First-principles data

[vdW-DF3-opt1] MgZrIrAl (F-43m, no. 216): V/N = 16.4 Å3/atom
[PET-OMat-S (machine-learned potential)] RbKTeSe (P3m1): V/N = 42.5 Å3/atom
[PET-OMAD-S (machine-learned potential)] Cd3Hg3Se2Te3S (Cm, no. 8): V/N = 30.7 Å3/atom
[DFT-r2SCAN] Ti4PtPd (P4/mmm, no. 123): V/N = 15.9 Å3/atom
[DFT (LDA)] CuCd2GaSe4 (I-4, no. 82), -3.6% equibiaxial strain in (110): V/N = 23.2 Å3/atom
[DFT-HSE06] KScSe2 (R-3m, no. 166): V/N = 26.2 Å3/atom
[DFT-HSE06] SrSe2 (C2/c, no. 15): V/N = 29.4 Å3/atom
[DFT-PBEsol] La4Rh4PbSi3 (I4mm, no. 107): V/N = 21.6 Å3/atom